With HSE06, we obtain for a neutral Cd vacancy (site 2 of 2) in Cd4HfSnO8 (P2/m) (28-atom cell) a theoretical widest gap near the Fermi level of 2.354 eV and a theoretical gap between filled and empty levels of 0.405 eV.
Calculations on Y3ScO6 (R-3) with vdW-DF2 yield a theoretical widest gap near the Fermi level of 4.702 eV and a theoretical gap between filled and empty levels of 4.702 eV.
With PBEsol, we obtain for Rh replacing Mg (Rh_Mg) in chalcopyrite magnesium germanium phosphide (substituted fraction x = 1/8) a theoretical widest gap near the Fermi level of 0.337 eV and a theoretical gap between filled and empty levels of 0.000 eV. Experimentally, undoped MgGeP2 (sphalerite, F-43m) has a band gap of 2.0 eV.
With HSE06, we obtain for Ge replacing In (Ge_In) in indium monosulfide (Pnnm, #58) (substituted fraction x = 1/16) a theoretical widest gap near the Fermi level of 1.163 eV and a theoretical gap between filled and empty levels of 0.000 eV. Experimentally, undoped InS (orthorhombic, Pnnm) has a band gap of 2.07 eV (4.2 K).
Calculations on Al replacing Hg (Al_Hg) in mercury tungstate (C2/c, #15) (substituted fraction x = 1/4) with HSE06 yield a theoretical widest gap near the Fermi level of 3.406 eV and a theoretical gap between filled and empty levels of 0.000 eV.
With LC-ωPBE, we obtain for O replacing N (O_N) in VNCl4 (P-1, #2) (substituted fraction x = 1/6) a theoretical widest gap near the Fermi level of 7.958 eV, a theoretical gap between filled and empty levels of 7.958 eV and a net spin moment of the cell of 1 μB.
With HSE06, we obtain for a neutral Te interstitial in HgZn2Te3 (Pm) (24-atom cell) a theoretical widest gap near the Fermi level of 1.128 eV and a theoretical gap between filled and empty levels of 1.128 eV.
Calculations on Si2CN4 (Pc, #7) with HSE06 yield a theoretical widest gap near the Fermi level of 5.783 eV and a theoretical gap between filled and empty levels of 5.783 eV.
Calculations on Bi replacing Si (Bi_Si) in BaSi2TeO8 (C2/m, #12) (substituted fraction x = 1/6) with PBEsol+D3(BJ) (remark: doubtful) yield a theoretical widest gap near the Fermi level of 1.252 eV.
With M08-HX, we obtain for In3Al2N3P2 (Cm, #8) a theoretical widest gap near the Fermi level of 2.761 eV and a theoretical gap between filled and empty levels of 2.761 eV.
Calculations on tin disulfide (I41/amd, #141) with LDA yield a theoretical widest gap near the Fermi level of 1.025 eV and a theoretical gap between filled and empty levels of 1.025 eV. In experiments on SnS2 (CdI2 type, P-3m1), the band gap is 2.21 eV (single crystal, 300 K, indirect, allowed transitions, optical absorption).
Calculations on Al substituting for Fe (site 1 of 2) in Cs6Fe2O5 (Cm) (1 in 4) with HSE06 yield a theoretical widest gap near the Fermi level of 1.203 eV, a theoretical gap between filled and empty levels of 1.144 eV, a net spin moment of the cell of 3 μB and a largest spin moment on one atom of 3.356 μB.